DFT results

## ZnCu5 (P4/mmm)
r2SCAN results
average DOS within approximately ±0.2 eV of the Fermi level: 0.286 states/eV per atom
direction-averaged Drude plasma frequency: 8.454 eV
intraband plasma energy for polarisation parallel to the basal plane: 8.506 eV
Drude plasma energy ħω_p along the c axis: 8.349 eV
(ρλ)_avg over directions: 7.634 10⁻¹⁶ Ω m²
(ρλ)_ab: 7.309 10⁻¹⁶ Ω m²

## CaYZn2Ge2 (P-3m1)
LDA results
average DOS within approximately ±0.2 eV of the Fermi level: 0.384 states/eV per atom

## CHfV<sub>2</sub> (Cmmm)
WC results
average DOS within approximately ±0.2 eV of the Fermi level: 0.830 states/eV per atom
Fermi velocity averaged over the Fermi surface: 2.537 10⁵ m/s

## Au<sub>2</sub>PdZn<sub>2</sub> (R-3m), at 1.5 GPa
r2SCAN results
average DOS within approximately ±0.2 eV of the Fermi level: 0.209 states/eV per atom

## Nb5VMo2 (C2), -3% uniaxial strain along [100]
rVV10 results
average DOS within approximately ±0.2 eV of the Fermi level: 0.978 states/eV per atom

## AgZnZr<sub>4</sub> (P4/mmm), keeping the Ti<sub>4</sub>AgZn lattice
PBEsol results
average DOS within approximately ±0.2 eV of the Fermi level: 0.723 states/eV per atom
direction-averaged Drude plasma frequency: 4.306 eV
intraband plasma energy for polarisation parallel to the basal plane: 4.389 eV
Drude plasma energy ħω_p along the c axis: 4.134 eV
(ρλ)_avg over directions: 12.44 10⁻¹⁶ Ω m²
(ρλ)_ab: 11.40 10⁻¹⁶ Ω m²

## ZrTiWSi6 (P2)
PBEsol results
average DOS within approximately ±0.2 eV of the Fermi level: 0.258 states/eV per atom
G<sub>VRH</sub>: 133.7 GPa
polycrystalline Young's modulus (Hill): 318.6 GPa
ν<sub>H</sub>: 0.192
v<sub>L</sub> (polycrystal): 7.451 km/s
transverse wave speed c<sub>T</sub> in a polycrystalline solid: 4.603 km/s

## AuCu<sub>2</sub>Pd<sub>5</sub> (I4/mmm)
r²SCAN+SOC results
average DOS within approximately ±0.2 eV of the Fermi level: 0.829 states/eV per atom